[r2SCAN] ordered Zn₂Ga₀.₅Al₀.₅ in Pmmm: electrons per atom (filled shells, Zn 3d) = 10, band centre from the Fermi level (filled shells, Zn 3d) = -7.93 eV, electrons per atom (filled shells, Ga 4s) = 1.5, band centre from the Fermi level (filled shells, Ga 4s) = -6.45 eV, electrons per atom (filled shells, Ga 4p) = 3.0, band centre from the Fermi level (filled shells, Ga 4p) = -4.23 eV
[r2SCAN] ScCmO₃ in Pnma: mean Bader basin volume (Sc) = 8.1 Å³, mean Bader basin volume (Cm) = 16.9 Å³, mean Bader basin volume (O) = 13.1 Å³
[r2SCAN] RhMg₄ in I4/m: formation energy = -0.3 eV per atom
[r2SCAN] Ru₄Mg₄Y₅ in I4/m (remark: metallic, and in good metals electrons carry most of the heat): bulk over shear modulus = 2.55, longitudinal sound speed = 4.64 km/s, transverse sound speed = 2.35 km/s, mean sound speed = 2.64 km/s, Debye temperature = 283 K, minimum lattice thermal conductivity = 0.68 W/(m K)
[r2SCAN+rVV10] C₄H₅N₉Zn in P2₁/c: hole mass (along b) = 6.0 m_e, hole mass (at 11° from the normal to the ab plane) = 13 m_e
[r2SCAN+rVV10] C₁₄H₁₈Cl₂N₆O₆Pd in P1̄: elastic constant (C44) = 4.6 GPa, elastic constant (C55) = 4.6 GPa, elastic constant (C66) = 5.7 GPa, elastic constant (C14) = -0.4 GPa, elastic constant (C15) = -1.0 GPa, elastic constant (C16) = 0.2 GPa
[r2SCAN] SnTiHfC in P6₃mc: mean Bader charge (Hf) = 1.60 e, mean Bader charge (Ti) = 1.51 e, mean Bader charge (Sn) = -0.92 e, mean Bader charge (C) = -2.19 e
[r2SCAN+U] VDy₂O₅ in P2₁/c: net moment without 4f moments = 0.00 μB per formula unit
[r2SCAN] AgPd₆Ba₂Ge in C2/m: plasma frequency = 3.19 eV, rms Fermi velocity = 5.16 ×10⁵ m/s, resistivity times mean free path = 25.7 ×10⁻¹⁶ Ω m², lowest plasma frequency = 2.68 eV, highest plasma frequency = 3.60 eV, resistivity times mean free path along best axis = 20.2 ×10⁻¹⁶ Ω m²
[r2SCAN+rVV10] YbCaK₂Sb₂ in P4̄m2: mean Bader basin volume (K) = 26.7 Å³, mean Bader basin volume (Ca) = 16.4 Å³, mean Bader basin volume (Yb) = 21.9 Å³, mean Bader basin volume (Sb) = 67.8 Å³
[r2SCAN] BeSiP₂ in I4̄2d: field gradient Vzz (Be) = 0.00 ×10²¹ V/m², field gradient Vzz (Si) = 0.078 ×10²¹ V/m², field gradient's asymmetry (Si) = 0.00, field gradient Vzz (P) = -6.57 ×10²¹ V/m², field gradient's asymmetry (P) = 0.79
[r2SCAN] Sn₂Ga₂In in P4/mbm: electrons per atom (filled shells, Ga 4p) = 1.7, band centre from the Fermi level (filled shells, Ga 4p) = -4.10 eV, electrons per atom (filled shells, Sn 5s) = 1.4, band centre from the Fermi level (filled shells, Sn 5s) = -6.74 eV, electrons per atom (filled shells, Sn 5p) = 2.4, band centre from the Fermi level (filled shells, Sn 5p) = -3.48 eV